We ran GFN1-xTB (tight binding) on Sn<sub>2</sub>Ge<sub>5</sub>Si (space group I-42m, tetragonal) (+2% biaxial strain parallel to (001)) and found that its strain-induced change in total energy is 5.339 meV per atom and its mean in-plane stress σ<sub>∥</sub> (positive = tensile) is 1.659 GPa.

We ran MACE-MPA-0 (machine-learned potential) on a two-dimensional (2D) nanosheet of HfMoS<sub>4</sub> (+1.5% equibiaxial in-plane strain) and found that its strain-induced change in total energy is 5.609 meV per atom and its average in-plane stress (tensile positive) is 1.799 N/m.

When CuGaSi (space group P4/nmm, tetragonal) (-1.5% biaxial strain parallel to (001)) is calculated with PET-MAD-S 1.6 (machine-learned potential), the strain-induced change in total energy is 1.709 meV per atom and the mean in-plane stress σ<sub>∥</sub> (positive = tensile) is -1.156 GPa.

When Cd2SeSO8 (space group Pm) (+2% biaxial strain in the (001) plane, other dimensions held) is calculated with SevenNet-0 (machine-learned potential), the strain-induced change in total energy is 4.292 meV per atom and the mean in-plane stress σ<sub>∥</sub> (positive = tensile) is 2.384 GPa.

We ran MEAM (force field) on MnFe<sub>2</sub>Co (space group Cmmm, orthorhombic) ((100) in-plane biaxial strain of +4.5%, no out-of-plane cell relaxation) and found that its strain-induced change in total energy is 49.55 meV per atom and its mean in-plane stress σ<sub>∥</sub> (positive = tensile) is 13.48 GPa.

We ran LDA on GeSnS<sub>3</sub>Se (space group P3m1, trigonal) (-4.5% biaxial strain parallel to (0001)) and found that its strain-induced change in total energy is 47.00 meV per atom and its mean in-plane stress σ<sub>∥</sub> (positive = tensile) is -8.601 GPa.

We ran PBE on W<sub>3</sub>MoO<sub>12</sub> (space group P4mm, tetragonal) (-0.8% biaxial strain parallel to (001)) (remark: doubtful) and found that its strain-induced change in total energy is 2.432 meV per atom.

When Sr2ZrRuO6 (space group I4/m) (-2.4% biaxial strain in the (100) plane, other dimensions held) is calculated with MACE-MPA-0 (machine-learned potential), the strain-induced change in total energy is 18.55 meV per atom and the mean in-plane stress σ<sub>∥</sub> (positive = tensile) is -9.673 GPa.

We ran PET-OMAD-S (machine-learned potential) on Ni<sub>2</sub>Al (space group P-3m1, trigonal) (+2% biaxial strain parallel to (11-20)) and found that its strain-induced change in total energy is 8.364 meV per atom and its mean in-plane stress σ<sub>∥</sub> (positive = tensile) is 5.752 GPa.

We ran PET-OMat-S (machine-learned potential) on a sheet of GaSe (-1% biaxial strain in its plane) and found that its strain-induced change in total energy is 1.796 meV per atom and its average in-plane stress (tensile positive) is -0.927 N/m.

When TaAl<sub>5</sub> (space group R-3c, rhombohedral) (+0.75% axial strain in the [0001] direction) is calculated with LDA (remark: doubtful), the strain-induced change in total energy is 0.707 meV per atom.

When FeCo<sub>3</sub> (space group Pmm2, orthorhombic) (+0.5% biaxial strain parallel to (001)) is calculated with CHGNet 0.3.0 (machine-learned potential), the strain-induced change in total energy is 0.288 meV per atom and the mean in-plane stress σ<sub>∥</sub> (positive = tensile) is 0.815 GPa.

We ran PBEsol on Co<sub>3</sub>NiGe<sub>4</sub> (space group R3, rhombohedral) (-0.8% biaxial strain parallel to (0001)) and found that its strain-induced change in total energy is 1.550 meV per atom and its mean in-plane stress σ<sub>∥</sub> (positive = tensile) is -2.616 GPa.

We ran Stillinger-Weber (force field) on ZnTe ((001) in-plane biaxial strain of +3.6%, no out-of-plane cell relaxation) and found that its strain-induced change in total energy is 26.27 meV per atom and its mean in-plane stress σ<sub>∥</sub> (positive = tensile) is 3.998 GPa.

When trigonal Se (space group P3221) (-1.5% uniaxial strain along [11-20]) is calculated with PBE+D3(BJ), the strain-induced change in total energy is 0.457 meV per atom and the uniaxial tensile stress (negative in compression) is -0.372 GPa.

We ran r2SCAN on a two-dimensional (2D) nanosheet of GeTe (+2% equibiaxial in-plane strain) and found that its strain-induced change in total energy is 4.644 meV per atom and its average in-plane stress (tensile positive) is 0.804 N/m.

When InGaO<sub>3</sub> (space group Cm, monoclinic) (+2% axial strain in the [001] direction) is calculated with PBEsol, the strain-induced change in total energy is 1.888 meV per atom and the uniaxial tensile stress (negative in compression) is 2.665 GPa.

When AlBNP (space group P-6m2, hexagonal) (sheared by +3% between the [1-100] and [11-20] axes) is calculated with PBE+D3(BJ), the strain-induced change in total energy is 5.504 meV per atom and the shearing stress (τ) is 4.198 GPa.

We ran r2SCAN on Nb<sub>6</sub>CN<sub>2</sub> (space group P-3m1, trigonal) (-3% biaxial strain parallel to (0001)) and found that its strain-induced change in total energy is 32.69 meV per atom and its mean in-plane stress σ<sub>∥</sub> (positive = tensile) is -12.73 GPa.

We ran PBE on spinel MgGa<sub>2</sub>O<sub>4</sub> (space group Fd-3m, cubic) (-2% biaxial strain parallel to (001)) and found that its strain-induced change in total energy is 5.311 meV per atom and its mean in-plane stress σ<sub>∥</sub> (positive = tensile) is -3.991 GPa.

When Cs2AgGaCl6 (space group P-3m1) (+2.4% uniaxial strain along [0001]) is calculated with SevenNet-l3i5+D3(BJ) (machine-learned potential), the strain-induced change in total energy is 1.748 meV per atom and the uniaxial tensile stress (negative in compression) is 0.797 GPa.

We ran MACE-MPA-0 (machine-learned potential) on ZrTi<sub>2</sub>N<sub>2</sub>O (space group I4mm, tetragonal) (+1% biaxial strain parallel to (100)) and found that its strain-induced change in total energy is 2.307 meV per atom and its mean in-plane stress σ<sub>∥</sub> (positive = tensile) is 3.408 GPa.

We ran MACE-MPA-0 (machine-learned potential) on IrWO<sub>5</sub> (space group Amm2, orthorhombic) (+1.6% biaxial strain parallel to (001)) and found that its strain-induced change in total energy is 9.391 meV per atom and its mean in-plane stress σ<sub>∥</sub> (positive = tensile) is 6.622 GPa.

When a sheet of TiSeTe (+2% uniaxial strain along a shortest lattice vector) is calculated with MACE-MPA-0 (machine-learned potential), the strain-induced change in total energy is 2.476 meV per atom and the uniaxial stress (tension positive) is 1.018 N/m.